- clean Si₀.₅Ge₀.₅(100)-p(2×2) with buckled dimers, C atom (in CH3; bonded to 3 H, and to Si of the surface) of reacted AlMe2Cl (split into CH3AlCl (on Ge and Si) and CH3 (on Si)), coverage 0.82 per nm²: HSE06 ΔSCF on r2SCAN+rVV10 geometries (remark: its lab check passed, but had no case like this; one random arrangement of the alloy; other products may be lower) C 1s core ionization energy (relative to the vacuum level of the surface with no adsorbate, calibrated using one experimental peak) 288.82 eV
- gaseous Hf(NMe2)3(O2CH), name: tris(dimethylamido)(formato)hafnium: r2SCAN-D4//ωB97X-D3(BJ) (remark: not checked against measurements) ionization energy without geometry relaxation 7.20 eV, AIE 6.65 eV
- hydroxylated bixbyite In₂O₃(111) with 3.4×10¹⁴ cm⁻² bridging OH groups, reaction (O)2InMe* + H2O → (O)2In(OH)* + CH4 (co-reactant's ligand exchange; following O-H* + InMe3 → O-InMe2* + CH4 and then O-H* + O-InMe2* → (O)2InMe* + CH4; the grafted In is bonded to three O of the surface), 1.78 nm² cell: RPBE//r2SCAN+rVV10 (remark: r2SCAN+rVV10 missed its lab check on barriers; the barrier may be largely the molecule's release from another site) activation barrier relative to the adsorbed state 1.52 eV, relative energy of the transition state (zero = separated reactants) 1.32 eV, barrier for the back reaction of the adsorbed products 1.38 eV
- monoclinic HfO₂ (space group P2₁/c), Ag-on-Hf substitution (Ag_{Hf}), charge +2, spin 1/2, about C1 symmetry, nucleus: Hf with 7 O at 2.01 to 2.28 Å, 2.2 Å from the atom with the most spin, mean of 2 alike: DD-PBE0 on HSE06 geometries (remark: the isotropic part lacks core polarization) isotropic hyperfine coupling constant of ¹⁷⁷Hf -14.6 MHz, axial part (A∥ − A_iso)/2 of the ¹⁷⁷Hf hyperfine tensor 0.75 MHz
- bare β-Si3N4(0001), F atom (bonded to Si of the surface) of reacted SiF4 (split into F3Si (on N and Si) and F (on Si)), coverage 0.67 per nm²: HSE06 ΔSCF on r2SCAN+rVV10 geometries (remark: its lab check passed, but had no case like this; the surface is metastable, as it has a lower form; other products may be lower) F 1s core ionization energy (relative to the vacuum level of the surface with no adsorbate, calibrated using one experimental peak) 691.74 eV
- monoclinic ZrO₂, N-N pair (N_{O}–N_{O}), charge +2, spin 1, on the O site with 3 Zr at a mean 2.09 Å and the O site with 3 Zr at a mean 2.09 Å, about C1 symmetry, nucleus: Zr with 6 O at 2.07 to 2.26 Å and 1 N at 2.28 Å, 2.28 Å from the atom with the most spin: PBEsol on HSE06 geometries (remark: the ground state is unsure) e²qQ/h (⁹¹Zr) 25.9 MHz, Voronoi spin population of the atom 0.044 electrons
- amorphous In-Zn oxide (In:Zn = 2:1), O atom (neighbours In at 2.02 Å (which has 4 O), In at 2.08 Å (5 O), In at 2.32 Å (6 O), In at 2.44 Å (6 O); 2.48 Å from the defect) at an O vacancy (charge +2; the missing O was bonded to 3 In; nearest metals In at 2.3 Å, In at 2.3 Å, In at 2.4 Å, Zn at 3.1 Å and In at 3.6 Å), 1 eV broadening, energy scale calibrated to ZnO's measured peak: r2SCAN with half a core hole (remark: such values missed their lab check; a learned potential made the glass) O K-edge absorption onset at a cross section of 0.25 Mb 530.68 eV, absorption-weighted mean photon energy ⟨E⟩ at the O K edge from 528 to 548 eV 538.18 eV, X-ray absorption peak energy Ep (O K edge, 1st of 2 peaks) 534.0 eV, energy of the 2nd of 2 peaks in the O K-edge XANES 539.1 eV
- (2×1)-reconstructed Si(100) surface with one Si–OH and one Si–H per dimer, all Si–OH on the same side of the row, F atom (bonded to Si of the surface; one of 3 alike) of reacted ClF3 (split into Cl (on Si) and 3 × F (on Si)), coverage 0.85 per nm²: HSE06 ΔSCF on r2SCAN+rVV10 geometries (remark: not checked against measurements; the surface is metastable, as it has a lower form; other products may be lower) F 1s core-level shift vs. the mean of the 3 F atoms bonded to Cl in gas-phase ClF₃ -3.56 eV
- pristine Cu(100), ordered monolayer of the thiol C11H22S (R-SH → RS* + ½ H2, R = undec-10-enyl), 4.51 molecules per nm², 2 per cell: r2SCAN+rVV10 on rev-vdW-DF2 geometries (remark: this kind of calculation missed its lab check; without the metal adatoms that real thiolates bind; such changes were mostly too negative) work function change upon coating -1.60 eV
- interstitial O near the interface of amorphous La2O3 on amorphous SiO2, 3.2 Å into the amorphous La2O3 from interface 1, bonded to 4 La + 1 O at charge +2, bonded to 4 La at charge -2, Fermi level at the VBM of amorphous La2O3, against O2 molecules: r²SCAN (remark: one site in one model; includes a wider rearrangement of the stack; the defect moves or rebonds away from this site; not converged with the cell's size; its depth differs with its charge; not checked against measurements) defect formation energy E_f for q = -2 1.29 eV
- sinoite (Si₂N₂O), B-N pair (B_{Si}–N_{O}), charge +1, spin 1/2, about C1 symmetry, nucleus: Si with 1 O at 1.60 Å and 3 N at 1.70 to 1.81 Å, 2.68 Å from the atom with the most spin: DD-PBE0 on HSE06 geometries Voronoi spin population of the atom 0.017 electrons
- rhombohedral LaAlO₃ (space group R3̄c), Er-on-Al substitution (Er_{Al}): r²SCAN shortest Er–O separation, defect charge +1 2.09 Å, off-centre displacement of the Er atom at charge +1 0.03 Å, shortest Er–O separation, defect charge 0 2.10 Å, off-centre displacement of the Er atom at charge 0 0.00 Å
- threefold-coordinated Si atom bonded to two Si and one O, close to the HfSiO₄/Si(001) interface, 0.7 Å into the Si from interface 1, the upper (001) face of Si against HfSiO4, total charge 0, reaction: Si-H + HF → Si-F + H2: r2SCAN + harmonic transition-state theory (remark: one path at one site in one model; only H's modes are counted, with one too many at the saddle; no tunnelling; not checked against measurements) forward H/D kinetic isotope effect at 125 °C 1.4, forward H/D kinetic isotope effect at 400 °C 1.0, reverse H/D kinetic isotope effect at 125 °C 1.0, reverse H/D kinetic isotope effect at 400 °C 1.0
- zirconium adatom on a free-standing trigonal-prismatic (2H) MoSe₂ monolayer: HSE (remark: such values missed their lab check) double donor level (2+/+) above Ev 0.34 eV, double donor level (2+/+) below Ec 1.64 eV, absolute (+2/+1) transition level (vacuum level = 0) -5.38 eV
- RuAl (space group Pm-3m), randomly placed Ge atoms on Al sites, 6.1 per 100 lattice sites, or 12% of the Al sites: r2SCAN on PBEsol geometries density of states at the Fermi level 0.70 states/(eV atom)
- rocksalt-structured GaN with 25% of its cation sites taken by Mg and 8.33% by W, stress-free, one quasi-random Ga32Mg12W4N48 cell: HSE06 on r2SCAN+rVV10 geometries (remark: not checked against measurements) ΔEv relative to wurtzite (anion alignment) -0.64 eV, conduction band minimum relative to that of the wurtzite phase, anion-aligned 0.26 eV
- amorphous In-Ga-Zn-O (In:Ga:Zn = 1:1:2), Zn atom (bonded to 4 O; 2.52 Å from the defect) at an O vacancy holding two H (charge +2; as one H on metal and a hydroxyl; the missing O was bonded to 2 In and 2 Zn; nearest metals Zn at 1.9 Å, In at 2.2 Å, In at 2.5 Å, Zn at 2.6 Å and Ga at 3.3 Å): r²SCAN (remark: not checked against measurements; a learned potential made the glass; without the cell's charged background, about 0.2 eV higher per unit of positive charge; with the core hole its sign may differ) initial-state Zn 1s core-level shift (CLS) from the mean Zn binding energy in the defect-free film 0.19 eV, initial-state Zn 1s core-level shift (CLS) from the same atom's binding energy in the pristine structure 0.53 eV
- amorphous In-Ga-Zn oxide (In:Ga:Zn = 5:1:6), O atom (bonded to 3 In and 1 Zn; 2.70 Å from the defect) at an O vacancy with one H 2.5 Å away (charge -1; as H on metal; the missing O was bonded to 2 In and 2 Zn; the metals nearest to the vacant site are In at 1.6 Å, In at 1.9 Å, In at 2.5 Å, Zn at 2.5 Å and Zn at 2.8 Å): r²SCAN (remark: such values missed their lab check; a learned potential made the glass; it may ionize in a larger cell; metals trap two of the electrons, and in HSE06 such forms are almost never as stable as charge +1; includes a lasting rearrangement of the glass) ¹⁷O quadrupolar coupling constant C_Q 3.26 MHz, electric field gradient asymmetry parameter 0.14
- amorphous In-Ga-Zn-O (In:Ga:Zn = 1:1:4), O atom (bonded to 1 In, 1 Ga and 2 Zn; 3.83 Å from the defect) at an O vacancy (charge 0; the missing O was bonded to 2 Ga and 2 Zn; nearest metals Ga at 1.5 Å, Ga at 1.6 Å, Zn at 2.5 Å, Zn at 2.8 Å and Zn at 3.3 Å): r²SCAN (remark: such values missed their lab check; a learned potential made the glass; includes a lasting rearrangement of the glass) ¹⁷O quadrupolar coupling constant C_Q -3.34 MHz, electric field gradient asymmetry parameter 0.25
- SiH₄* dissociation into SiH₃* and H* on the Si-terminated (112) surface of tetragonal MoSi₂ with 4.8 preadsorbed Cl atoms per nm², 1.24 nm² cell: harmonic transition-state theory on r2SCAN+rVV10//rev-vdW-DF2 (remark: the same calculation in rev-vdW-DF2 missed its lab check on clean surfaces' barriers; the surface itself rearranges; the layer rearranges into a higher form than its reference, and a lower one may exist; the saddle has no imaginary mode on a rigid slab) common logarithm of the rate constant of the back reaction in s⁻¹ per site, at 300 °C and unit coverages 6.3
- amorphous In-Ga-Zn-O (In:Ga:Zn = 3:1:1), In atom (bonded to 6 O; 2.88 Å from the defect) at an O vacancy holding two H (charge 0; as two H on metals; the missing O was bonded to 4 In; nearest metals In at 2.1 Å, In at 2.2 Å, In at 2.4 Å, In at 2.6 Å and In at 3.8 Å): r²SCAN (remark: such values missed their lab check, which had only other elements; a learned potential made the glass; the structure isn't a minimum in HSE06) C_Q (e²qQ/h) of ¹¹⁵In 229 MHz, electric field gradient asymmetry parameter 0.39
- a-InZnO (In:Zn = 1:1), O atom (neighbours Zn at 2.11 Å (which has 4 O), In at 2.14 Å (6 O), In at 2.23 Å (5 O), In at 2.26 Å (5 O)), defect-free, quenched sample 7, 1 eV broadening, energy scale calibrated to ZnO's measured peak: r2SCAN with a full core hole (remark: such values missed their lab check; a learned potential made the glass) O K-edge absorption onset at a cross section of 0.25 Mb 531.41 eV, absorption-weighted mean photon energy ⟨E⟩ at the O K edge from 528 to 548 eV 538.28 eV, X-ray absorption peak energy Ep (O K edge, 1st of 3 peaks) 532.8 eV, energy of the 2nd of 3 peaks in the O K-edge XANES 537.8 eV, O K-edge XAS peak energy E_peak (3rd of 3) 546.5 eV
- amorphous Al2O3 on amorphous In3GaZn2O8, model's 48 O atoms bonded to three Al in the amorphous Al2O3 in a stack: PBEsol on HSE06 geometries (remark: atoms' shifts narrowly missed their lab check; one small model of the interface) mean O 1s chemical shift (initial state) from the average binding energy in the bulk-like region of the amorphous Al₂O₃ 0.04 eV, initial-state O 1s XPS shift (minimum, referenced to the average peak position inside the amorphous Al₂O₃ film) -1.05 eV, highest initial-state O 1s binding energy shift with respect to the average inside the a-Al₂O₃ 0.78 eV
- single Al adatom at an Sb-substituted A-type step of Al(111), with every second edge atom replaced by Sb: transition-state theory on RPBE with r2SCAN+rVV10's prefactor (remark: the same calculation in r2SCAN+rVV10 missed its lab check on barriers; the adatom is metastable, as it's lower once it enters or rearranges the surface; the added element's arrangement is assumed; the prefactor is assumed, and may be tenfold off; only a scale, as the barrier is under 3 kT) interlayer mass-transport rate per path, exchange mechanism, downward, at 25 °C 2e+12 s⁻¹, interlayer mass-transport rate per path, exchange mechanism, downward, at 100 °C 2.3e+12 s⁻¹, interlayer mass-transport rate per path, exchange mechanism, downward, at 250 °C 2.6e+12 s⁻¹, interlayer mass-transport rate per path, exchange mechanism, downward, at 400 °C 2.8e+12 s⁻¹
- wurtzite ZnO (space group P63mc), In on Zn's site next to a vacancy of Zn, in its lowest form at each charge: HSE (remark: not checked against measurements) Fermi level above EV at which the stable charge state changes between +1 and 0, for a hydrostatic volume change of -1.5% 0.436 eV, Fermi level above EV at which the stable charge state changes between +1 and 0, for a hydrostatic volume change of +1.5% 0.528 eV, (+1/0) charge transition level above the VBM at -2% biaxial strain in the (001) plane 0.422 eV, (+1/0) charge transition level above the VBM at +2% biaxial strain in the (001) plane 0.547 eV, ε(+1/0) − E_VBM for the lowest-energy orientation under [100] uniaxial stress at -1% strain 0.455 eV, ε(+1/0) − E_VBM for the lowest-energy orientation under [100] uniaxial stress at +1% strain 0.475 eV
- wurtzite GaN, Be-vacancy pair (Be_{Ga}–v_{Ga}), in its lowest form at each charge: r²SCAN (remark: the spin is unsure; not checked against measurements) relaxation volume in charge state -1 with the Fermi level at the valence band maximum -4.4 Å^3, V_rel (q = -1, EF = CBM) -10.1 Å^3, change in formation energy per unit tensile biaxial strain in the (001) plane for charge state -1 with the Fermi level at the valence band maximum 100 meV/%, dE_f/dε for uniaxial stress ∥ [100] (ε > 0 in tension, q = -1, EF = E_VBM, min. over orientations) 16 meV/%, max. dE_f/dε over orientations (uniaxial stress ∥ [100], tensile ε > 0, q = -1, EF = E_VBM) 50 meV/%
- V at the Σ19 (116)[11̄0] STGB in bcc Mo, one solute atom per 0.61 nm²: r²SCAN (remark: only its sign was checked against measurements) free-surface minus interface segregation energy per solute atom (Rice-Wang, negative = embrittling), with the solute at its as-cleaved surface site 0.41 eV, change in work of separation per unit area (solute left in its as-cleaved position) 0.11 J m-2
- CH₃CH(CH₃)NC(CH₃)NC(CH₃)CH₃(a) → CH₃CH(CH₂)NC(CH₃)NC(CH₃)CH₃(a) + H(a) on the Al-terminated (100) face of NiAl: RPBE//rev-vdW-DF2 activation energy (Ea) relative to the adsorbed reactant state 1.39 eV, apparent activation energy relative to the gas-phase reactant -0.38 eV
- Ti2AlN (space group P63/mmc), interstitial F, under 1 bar each of HF and H2, if no compound forms: RPBE on rescaled r2SCAN geometries (remark: not checked against measurements) log10 of the fluorine solubility (atoms per host atom) at 100 °C -13.2, log10 of the fluorine solubility (atoms per host atom) at 400 °C -9.5, log10 of the fluorine solubility (atoms per host atom) at 800 °C -7.7
- Ge(110) with a single hydrogen atom chemisorbed on each first-layer germanium atom, etch step (*Ge)(*GeH)2Ge• + FNO(g) → (*Ge)(*GeH)2GeF + NO(g) (the dangling bond taking F from FNO), 1.36 nm² cell: HSE06-D3(BJ)//r2SCAN+rVV10 (remark: this method missed its lab check on barriers; a lower path may exist; no saddle was found; semilocal DFT tends to lower or remove radicals' barriers) max(E_later − E_earlier) over all pairs of states on the reaction pathway, desorption included 0.12 eV
- reaction HCOOH* → CHOH* + O* on Ir(111) precovered with 1.9 hfac per nm², 1.61 nm² cell, hfac: hexafluoroacetylacetonate: harmonic transition-state theory on r2SCAN+rVV10//rev-vdW-DF2 (remark: the same calculation in rev-vdW-DF2 missed its lab check on clean surfaces' barriers) log10 of the forward rate constant in s⁻¹ at 200 °C 2.4, log10 of the forward rate constant in s⁻¹ at 300 °C 4.0, log10 of the forward rate constant in s⁻¹ at 400 °C 5.1, common logarithm of the rate constant of the back reaction in s⁻¹ per site, at 300 °C and unit coverages 5.7
- single Ga atom on freestanding 1H-WSe₂ monolayer with two adjacent Se column vacancies (four Se atoms missing), where it lands: r2SCAN+rVV10 q_Bader(Ga) 0.36 e, Hirshfeld moment on Ga 0.01 μ_B, total magnetisation 1 μ_B, shortest Ga–W interatomic distance 3.00 Å